Compound & System & Theory & Remark & Result \\
\hline
amorphous In-Ga oxide (In:Ga = 1:1) & In atom (bonded to 6 O; 3.15 Å from the defect) at an O vacancy (charge +2; the missing O was bonded to 3 In; nearest metals In at 1.9 Å, In at 2.3 Å, In at 2.4 Å, In at 3.1 Å and Ga at 3.2 Å) & LAK on r²SCAN geometries & such values missed their lab check, which had only other elements; a learned potential made the glass & C_Q(¹¹⁵In) -200 MHz \\
low-density amorphous structure of InGaZnO$_4$ at 5.53 grams per cubic centimetre & In atom (bonded to 6 O at 2.08 to 2.56 Å), defect-free quenched configuration #5 & HSE06 on r²SCAN geometries & such values missed their lab check, which had only other elements; a learned potential made the glass & C_Q(¹¹⁵In) -307 MHz \\
amorphous indium gallium zinc oxide with an atomic ratio of In:Ga:Zn = 2:1:1 & In atom (bonded to 6 O; 2.57 Å from the defect) at interstitial H (charge -1; as a hydroxyl; nearest metals Zn at 2.3 Å, In at 2.6 Å, In at 2.7 Å, In at 3.0 Å and In at 3.0 Å) & DFT (r2SCAN) & such values missed their lab check, which had only other elements; a learned potential made the glass; it may ionize in a larger cell; metals trap two of the electrons, and in HSE06 such forms are almost never as stable as charge +1 & C_Q(¹¹⁵In) 317 MHz; asymmetry η$_Q$ of the quadrupole coupling tensor 0.47 \\
amorphous In$_2$O$_3$ (a-In$_2$O$_3$) & In atom (bonded to 5 O; 2.85 Å from the defect) at interstitial H (charge +1; as a hydroxyl; nearest metals In at 2.6 Å, In at 2.6 Å, In at 2.9 Å, In at 3.0 Å and In at 3.2 Å) & DFT (r2SCAN) & such values missed their lab check, which had only other elements; a learned potential made the glass & C_Q(¹¹⁵In) -247 MHz; asymmetry η$_Q$ of the quadrupole coupling tensor 0.80 \\
amorphous In-Ga-Zn oxide (In:Ga:Zn = 4:2:3) & In atom (bonded to 6 O; 3.71 Å from the defect) at an O vacancy holding one H (charge +1; as H on metal; the missing O was bonded to 2 In and 1 Ga; nearest metals Ga at 1.7 Å, In at 2.2 Å, In at 2.3 Å, Zn at 2.7 Å and Zn at 3.5 Å) & HSE06 on r²SCAN geometries & such values missed their lab check, which had only other elements; a learned potential made the glass & C_Q(¹¹⁵In) -168 MHz \\
amorphous indium gallium zinc oxide with an atomic ratio of In:Ga:Zn = 4:1:1 & In atom (bonded to 4 O and 1 H; to 5 O without the defect; 1.82 Å from the defect) at interstitial H (charge -1; as H on metal; nearest metals Zn at 1.6 Å, In at 1.8 Å, In at 3.0 Å, Ga at 3.2 Å and In at 3.2 Å) & LAK on r²SCAN geometries & such values missed their lab check, which had only other elements; a learned potential made the glass; usually not the lowest form at this charge & C_Q(¹¹⁵In) -346 MHz \\
amorphous In-Ga-Zn oxide (In:Ga:Zn = 10:1:1) & In atom (bonded to 6 O; 3.20 Å from the defect) at interstitial H (charge +1; as a hydroxyl; nearest metals In at 2.5 Å, In at 2.6 Å, In at 2.6 Å, In at 2.9 Å and In at 3.1 Å) & DFT (r2SCAN) & such values missed their lab check, which had only other elements; a learned potential made the glass & C_Q(¹¹⁵In) -137 MHz; asymmetry η$_Q$ of the quadrupole coupling tensor 0.32 \\
amorphous indium gallium zinc oxide with an atomic ratio of In:Ga:Zn = 1:1:2 & In atom (bonded to 4 O; 3.25 Å from the defect) at interstitial H (charge -1; as a hydroxyl; nearest metals Zn at 2.5 Å, In at 2.6 Å, Zn at 2.6 Å, Zn at 2.9 Å and Zn at 3.0 Å) & DFT (r2SCAN) & such values missed their lab check, which had only other elements; a learned potential made the glass; it may ionize in a larger cell; metals trap two of the electrons, and in HSE06 such forms are almost never as stable as charge +1; includes a lasting rearrangement of the glass & C_Q(¹¹⁵In) -236 MHz; asymmetry η$_Q$ of the quadrupole coupling tensor 0.14 \\
amorphous indium gallium zinc oxide with an atomic ratio of In:Ga:Zn = 2:2:1 & In atom (bonded to 5 O; 3.83 Å from the defect) at interstitial H (charge -1; as H on metal; nearest metals In at 1.8 Å, In at 1.9 Å, Ga at 2.7 Å, Ga at 3.2 Å and In at 3.4 Å) & DFT (r2SCAN) & such values missed their lab check, which had only other elements; a learned potential made the glass; usually not the lowest form at this charge & C_Q(¹¹⁵In) 149 MHz; asymmetry η$_Q$ of the quadrupole coupling tensor 0.39 \\
amorphous indium-zinc oxide (2:1 In:Zn) & In atom (with a share of the trapped electrons; neighbours O at 2.16, 2.16 and 2.18 Å; nearest metal Zn at 2.70 Å; 1.69 Å from the defect) at an O vacancy (charge 0; the missing O was bonded to 2 In and 2 Zn; nearest metals In at 1.7 Å, Zn at 2.2 Å, In at 2.4 Å, Zn at 2.6 Å and Zn at 3.3 Å) & HSE06 on r²SCAN geometries & such values missed their lab check, which had only other elements; a learned potential made the glass; the sign means little, as η is near 1 & C_Q(¹¹⁵In) 258 MHz; asymmetry η$_Q$ of the quadrupole coupling tensor 0.92 \\
amorphous indium gallium zinc oxide with an atomic ratio of In:Ga:Zn = 3:2:1 & In atom (neighbours O at 2.14, 2.16, 2.17 and 2.27 Å; H at 1.79 Å; nearest metal Ga at 2.98 Å; 1.79 Å from the defect) at an O vacancy holding two H (charge +2; as one H on metal and a hydroxyl; the missing O was bonded to 2 In and 1 Zn; nearest metals In at 1.9 Å, Zn at 2.3 Å, In at 2.6 Å, Ga at 2.9 Å and Ga at 3.3 Å) & LAK on r²SCAN geometries & such values missed their lab check, which had only other elements; a learned potential made the glass & C_Q(¹¹⁵In) -220 MHz; asymmetry η$_Q$ of the quadrupole coupling tensor 0.78 \\
amorphous indium-gallium oxide (3:1 In:Ga) & In atom (bonded to 6 O at 2.10 to 2.33 Å), defect-free quenched configuration #2 & r²SCAN with semicore states & such values missed their lab check, which had only other elements; a learned potential made the glass & C_Q(¹¹⁵In) -166 MHz \\
amorphous indium-zinc oxide (1:1 In:Zn) & In atom (with a share of the trapped electrons; neighbours O at 2.05, 2.19 and 2.21 Å; nearest metal Zn at 2.64 Å; 4.04 Å from the defect) at interstitial H (charge -1; as a hydroxyl; nearest metals Zn at 2.4 Å, Zn at 2.6 Å, Zn at 2.7 Å, Zn at 2.7 Å and Zn at 2.9 Å) & HSE06 on r²SCAN geometries & such values missed their lab check, which had only other elements; a learned potential made the glass; it may ionize in a larger cell; metals trap two of the electrons, and in HSE06 such forms are almost never as stable as charge +1; includes a lasting rearrangement of the glass & C_Q(¹¹⁵In) -457 MHz; asymmetry η$_Q$ of the quadrupole coupling tensor 0.48 \\
amorphous indium gallium zinc oxide with an atomic ratio of In:Ga:Zn = 3:1:2 & In atom (bonded to 6 O; 3.42 Å from the defect) at an O vacancy (charge +2; the missing O was bonded to 3 In and 1 Zn; nearest metals Zn at 1.9 Å, In at 2.3 Å, In at 2.4 Å, In at 2.6 Å and In at 3.4 Å) & DFT (r2SCAN) & such values missed their lab check, which had only other elements; a learned potential made the glass; includes a lasting rearrangement of the glass & C_Q(¹¹⁵In) 238 MHz; asymmetry η$_Q$ of the quadrupole coupling tensor 0.28 \\
amorphous In-Ga-Zn oxide (In:Ga:Zn = 5:1:3) & In atom (bonded to 6 O; to 5 O without the defect; 2.71 Å from the defect) at an O vacancy holding two H (charge +2; as one H on metal and a hydroxyl; the missing O was bonded to 3 In and 1 Zn; nearest metals In at 2.0 Å, In at 2.5 Å, In at 2.6 Å, Zn at 2.6 Å and In at 3.6 Å) & LAK on r²SCAN geometries & such values missed their lab check, which had only other elements; a learned potential made the glass & C_Q(¹¹⁵In) 79 MHz \\
amorphous In-Ga oxide (In:Ga = 2:1) & In atom (bonded to 6 O at 2.14 to 2.55 Å), defect-free, quenched sample 1 & r²SCAN with semicore states & such values missed their lab check, which had only other elements; a learned potential made the glass & C_Q(¹¹⁵In) -167 MHz \\
amorphous In-Ga-Zn oxide (In:Ga:Zn = 5:1:6) & In atom (bonded to 5 O; 3.76 Å from the defect) at an O vacancy holding one H (charge -1; as H on metal; the missing O was bonded to 2 In and 2 Zn; nearest metals Zn at 2.0 Å, Zn at 2.1 Å, In at 2.1 Å, In at 2.3 Å and In at 3.7 Å) & HSE06 on r²SCAN geometries & such values missed their lab check, which had only other elements; a learned potential made the glass; metals trap two of the electrons, and in HSE06 such forms are almost never as stable as charge +1; includes a lasting rearrangement of the glass & C_Q(¹¹⁵In) -247 MHz \\